DFT (r2SCAN) predicts that the (100) surface of ScAsTe (space group P4/nmm) (7.8 Å film) has a workfunction of 4.93 eV.

SG4 gives the (100) Ba6Mg2In surface (space group Fmmm) (film 12.1 angstroms in thickness) a workfunction of 2.46 eV.

DFT (PBEsol) gives the (100) V10Mn surface (space group C2/m) (film 13.7 angstroms in thickness) a workfunction of 3.92 eV.

DFT (PBEsol) gives a (110) film of TaPt5 (roughly 14 Å in thickness, a {311} face of the cubic parent, outermost platinum substituted with nickel) a workfunction of 4.95 eV.

hybrid DFT (HSE06) predicts that the (001) Ti3Zn2O surface (space group P4132) (film 8.4 angstroms in thickness) has a workfunction of 3.67 eV.

DFT (PBEsol) predicts that the (11-20) PtCuAl surface (space group P-3m1) (film 8.5 angstroms in thickness) (remark: doubtful) has a workfunction of 5.03 eV.

r²SCAN+D3(BJ)-ATM+SOC predicts that the (110) TiNbMoAl surface (space group P4mm) (film 6.9 angstroms in thickness) has a workfunction of 4.63 eV.

hybrid DFT (HSE06) gives the (001) ZrCoGe surface (space group Pnma) (film 7.1 angstroms in thickness) a workfunction of 3.45 eV.

DFT (PBEsol) predicts that the (001) MgAu6Zn5 surface (space group Immm) (film 19.7 angstroms in thickness) has a workfunction of 4.91 eV.

MS-B86bl gives the (010) Au4Al surface (space group Cmmm) (film 14.6 angstroms in thickness) a workfunction of 4.99 eV.

DFT (PBEsol) gives a (100) film of Ru3CoAl4 (film thickness ~8 Å, {110}-oriented with respect to the parent cubic axes) a workfunction of 4.80 eV.

r²SCAN+D3(BJ) gives a Pb-for-Bi substitution (PbBi) in a sheet of AlBiSe (1/12 substitution) a workfunction of 4.07 eV.

HSEsol predicts that the (100) Hf5TiN5 surface (space group C2/m) (film 4.7 angstroms in thickness) has a workfunction of 3.31 eV.

DFT (r2SCAN) gives the (110) surface of IrCo2Ni2Al5 (space group P4mm) (4.1 Å film) a workfunction of 4.79 eV.

DFT (PBEsol) gives a (110) film of Nb2IrPd (about 8 Å thick) a workfunction of 4.28 eV.

HISS gives the (110) surface of V3Cr5 (space group P4/mmm) (8.1 Å film) a workfunction of 4.86 eV.

DFT (r2SCAN) predicts that the (10-10) RhNiP surface (space group P-62m) (film 20.4 angstroms in thickness) has a workfunction of 4.95 eV.

DFT (r2SCAN) predicts that the (010) Ca2CuGe2 surface (space group C2/m) (film 8.6 angstroms in thickness) has a workfunction of 3.29 eV.

hybrid DFT (HSE06) predicts that the (110) surface of TiAuZn2 (space group F-43m) (8.8 Å film) has a workfunction of 4.52 eV.

r²SCAN+D4 gives the (10-10) CaAg2In surface (space group P63/mmc) (film 4.1 angstroms in thickness) (remark: doubtful) a workfunction of 3.20 eV.

WC predicts that the (010) surface of HfZr2Ti2N5 (space group Immm) (8.9 Å film) has a workfunction of 2.30 eV.

AM05 predicts that the (11-20) surface of α-Fe2O3 (space group R-3c) (9.4 Å film) has a workfunction of 5.63 eV. When Fe2O3 (R-3c) is measured, the work function is 5.4 eV.

hybrid DFT (HSE06) predicts that a Cd-for-Bi substitution (CdBi) (site 2 of 4) in a sheet of Bi4Sb2S2Te7 (12.5% Cd-doped) (remark: doubtful) has a workfunction of 5.74 eV.

BEEF-vdW predicts that the (100) surface of Ti2C (space group Pnma) (14.9 Å film) has a workfunction of 2.94 eV.

DFT (r2SCAN) gives a (001) film of MoIrAl (about 11 Å thick ({10-10} on the underlying hexagonal axes)) a workfunction of 5.05 eV.

DFT (PBEsol) gives the (11-20) V3Ru4Zn surface (space group R-3m) (film 4.2 angstroms in thickness) a workfunction of 4.81 eV.

DFT (PBEsol) predicts that the (101) Nb4WSi3 surface (space group I4/mcm) (film 11.2 angstroms in thickness) has a workfunction of 4.11 eV.

DFT (r2SCAN) predicts that the (010) surface of AlBiS2 (space group P2/c) (10.5 Å film) has a workfunction of 5.08 eV.

HISS predicts that the (10-10) La3RhNi2Sn3 surface (space group P-62m) (film 12.8 angstroms in thickness) has a workfunction of 2.66 eV.

DFT (r2SCAN) gives the (100) surface of Y2Au2Pb (space group P42/mnm) (4.0 Å film) (remark: doubtful) a workfunction of 3.92 eV.

BLYP gives a (101) film of Y3Rh2Sn (thickness: approx. 10 Å, indexing: ordered cell) a workfunction of 2.45 eV.

DFT (PBEsol) predicts that the (10-11) V5Co8 surface (space group R-3m) (film 11.8 angstroms in thickness) (remark: doubtful) has a workfunction of 4.57 eV.